free-standing rutile (P42/mnm) TiO2(110) slab with 6 cation layers, bare 2×1 supercell of 38 Å² with 2 Sm substituting for Ti and 1 O vacancy, dopants in cation layer 2 from the surface by LDA on r²SCAN+rVV10 geometries (remark: not checked against measurements) -> solution energy (taking up bixbyite Sm2O3 and giving off rutile TiO2) 0.435 eV per Sm, vacuum-level offset of the doped film minus that of the undoped film (dopant-side face relative to the opposite face) 0.30 eV